DFT results

PET-OMAD-S (machine-learned potential) gives AuAg9InSn (space group P4mm) (+2% uniaxial strain along [001], other dimensions held) an elastic strain energy of 2.748 meV atom⁻¹ and a uniaxial stress σ (positive in tension) of 2.458 GPa.
DFT (PBEsol) gives CuAu-ordered AlGaN2 (space group P-4m2) (-1% biaxial strain in the (001) plane) an elastic strain energy of 1.880 meV atom⁻¹ and a half-trace of the in-plane stress tensor (compression negative) of -2.756 GPa.
PET-OMAD-S+D3(BJ) (machine-learned potential) predicts that CdZnSe2 (space group R3m) (+3% biaxial strain in the (0001) plane) has an elastic strain energy of 13.36 meV atom⁻¹ and a half-trace of the in-plane stress tensor (compression negative) of 2.820 GPa.
PET-MAD-S 1.6 (machine-learned potential) predicts that PtAg2H2 (space group Immm) (+1.5% uniaxial strain along [010]) has an elastic strain energy of 0.406 meV atom⁻¹ and a uniaxial stress σ (positive in tension) of 0.749 GPa.
MACE-MPA-0+D3(BJ) (machine-learned potential) predicts that LiOH (space group P4/nmm) (+1.5% uniaxial strain along [100]) has an elastic strain energy of 0.302 meV atom⁻¹ and a uniaxial stress σ (positive in tension) of 0.752 GPa.
PET-MAD-S 1.6+D3(BJ) (machine-learned potential) gives 3C-SiC (space group F-43m) (+1.5% uniaxial strain along [110]) an elastic strain energy of 2.895 meV atom⁻¹ and a uniaxial stress σ (positive in tension) of 6.096 GPa.
DFT (PBE) gives rocksalt tin(II) selenide (space group #225) ((001) in-plane biaxial strain of -1%) an elastic strain energy of 2.395 meV atom⁻¹ and a half-trace of the in-plane stress tensor (compression negative) of -1.420 GPa.
Stillinger-Weber (force field) predicts that ordered ZnS0.25Se0.5Te0.25 (space group #82) (+2.25% uniaxial strain parallel to [100]) has an elastic strain energy of 2.584 meV atom⁻¹ and a uniaxial stress σ (positive in tension) of 1.579 GPa.
rev-vdW-DF2 gives ordered W0.5Mo0.5S2 (space group #187) (+1.5% uniaxial strain parallel to [0001]) an elastic strain energy of 0.374 meV atom⁻¹ and a uniaxial stress σ (positive in tension) of 0.673 GPa.
Stillinger-Weber (force field) predicts that ordered Cd0.25Zn0.75Se (space group #215) (+1.6% (001) biaxial strain, out-of-plane dimension fixed) has an elastic strain energy of 5.593 meV atom⁻¹ and a half-trace of the in-plane stress tensor (compression negative) of 2.276 GPa.
MACE-MPA-0+D3(BJ) (machine-learned potential) predicts that monoclinic nickel diphosphide ((100) in-plane biaxial strain of +0.8%) has an elastic strain energy of 2.418 meV atom⁻¹ and a half-trace of the in-plane stress tensor (compression negative) of 3.374 GPa.
DFT (PBEsol) gives paraelectric LN ((0001) in-plane biaxial strain of +3%) an elastic strain energy of 15.09 meV atom⁻¹ and a half-trace of the in-plane stress tensor (compression negative) of 7.203 GPa.
revTPSS gives CdGeS2 (space group #140) (+3.6% (001) biaxial strain, out-of-plane dimension fixed) (remark: doubtful: it includes the strain energy of another functional's geometry) an elastic strain energy of 0.863 meV atom⁻¹.
MACE-MPA-0 (machine-learned potential) gives L10 MnGa (space group P4/mmm) (+1.5% biaxial strain in the (001) plane) an elastic strain energy of 2.284 meV atom⁻¹ and a half-trace of the in-plane stress tensor (compression negative) of 1.712 GPa.
PET-OMAD-S (machine-learned potential) predicts that AuCuSn2 (space group P-3m1) (+1.5% uniaxial strain along [1-100], other dimensions held) has an elastic strain energy of 1.536 meV atom⁻¹ and a uniaxial stress σ (positive in tension) of 1.600 GPa.
DFT (PBE) predicts that a two-dimensional crystal of HfZrO3Te (uniaxial strain of -1% parallel to the shortest primitive vector) has an elastic strain energy of 1.051 meV atom⁻¹ and a uniaxial stress (tension positive) of -1.423 N/m.
DFT (r2SCAN) gives ordered In0.75Ga0.25P0.5As0.5 (space group #8) (+0.5% uniaxial strain parallel to [010]) an elastic strain energy of 0.177 meV atom⁻¹ and a uniaxial stress σ (positive in tension) of 0.465 GPa.
MACE-MPA-0 (machine-learned potential) predicts that ordered SrHf0.5Ti0.5O3 (space group #38) (+1.5% (001) biaxial strain, out-of-plane dimension fixed) has an elastic strain energy of 6.512 meV atom⁻¹ and a half-trace of the in-plane stress tensor (compression negative) of 4.994 GPa.
PET-OMAD-S (machine-learned potential) predicts that ordered PbZr0.6Ti0.4O3 (space group #8) (-1% uniaxial strain parallel to [100]) has an elastic strain energy of 0.992 meV atom⁻¹ and a uniaxial stress σ (positive in tension) of -1.463 GPa.
DFT (PBEsol) predicts that ordered Hf0.25Zr0.75O2 (space group #115) ((001) in-plane biaxial strain of +1.5%) has an elastic strain energy of 8.295 meV atom⁻¹ and a half-trace of the in-plane stress tensor (compression negative) of 8.283 GPa.
PBEsol+D4 predicts that CaO (calcia) (+3% (001) biaxial strain, out-of-plane dimension fixed) has an elastic strain energy of 19.75 meV atom⁻¹ and a half-trace of the in-plane stress tensor (compression negative) of 7.231 GPa.
WC predicts that Cd2HgTe3 (space group #119) ((001) in-plane biaxial strain of -2.4%) has an elastic strain energy of 5.469 meV atom⁻¹ and a half-trace of the in-plane stress tensor (compression negative) of -1.105 GPa.
non-SCC DFTB (tight binding) gives SiO2 (space group C2) (+2% biaxial strain in the (001) plane) an elastic strain energy of 5.061 meV atom⁻¹ and a half-trace of the in-plane stress tensor (compression negative) of 2.503 GPa.
MACE-MPA-0 (machine-learned potential) gives WMo7N8 (space group P3m1) (-0.5% biaxial strain in the (0001) plane) (remark: doubtful) an elastic strain energy of 1.087 meV atom⁻¹ and a half-trace of the in-plane stress tensor (compression negative) of -3.884 GPa.
DFT (r2SCAN) predicts that MnAl (manganese aluminum) (space group #221) (sheared by +4.5% between the [110] and [001] axes) (remark: doubtful) has an elastic strain energy of 10.82 meV atom⁻¹ and a shear stress τ of 5.263 GPa.
PET-OMat-S (machine-learned potential) gives Sc4IrPtGa2 (space group #166) ((0001) in-plane biaxial strain of +0.8%) an elastic strain energy of 1.405 meV atom⁻¹ and a half-trace of the in-plane stress tensor (compression negative) of 1.526 GPa.
DFT (PBEsol) predicts that InGaO3 (space group #148) (under uniaxial strain of +1% in the [1-100] direction, other dimensions fixed) has an elastic strain energy of 0.944 meV atom⁻¹ and a uniaxial stress σ (positive in tension) of 3.150 GPa.
PET-OMat-S (machine-learned potential) gives Cr5Te8 (space group #164) ((0001) in-plane biaxial strain of +2%) an elastic strain energy of 4.471 meV atom⁻¹ and a half-trace of the in-plane stress tensor (compression negative) of 1.405 GPa.
DFT (PBEsol) predicts that ordered Hg0.5Zn0.5S (space group #8) ((010) in-plane biaxial strain of +1.5%) has an elastic strain energy of 3.093 meV atom⁻¹ and a half-trace of the in-plane stress tensor (compression negative) of 1.565 GPa.
DFT (r2SCAN) gives CuAl7 (space group #12) (-3.6% (001) biaxial strain, out-of-plane dimension fixed) (remark: doubtful) an elastic strain energy of 32.22 meV atom⁻¹.
PET-OMat-S (machine-learned potential) predicts that vacancy-ordered double perovskite rubidium hexaiodopalladate (under uniaxial strain of +3% in the [111] direction, other dimensions fixed) has an elastic strain energy of 1.791 meV atom⁻¹ and a uniaxial stress σ (positive in tension) of 0.441 GPa.
DFT (PBEsol) gives tetragonal lead titanium oxide ((001) in-plane biaxial strain of +1.6%) an elastic strain energy of 3.475 meV atom⁻¹ and a half-trace of the in-plane stress tensor (compression negative) of 2.950 GPa.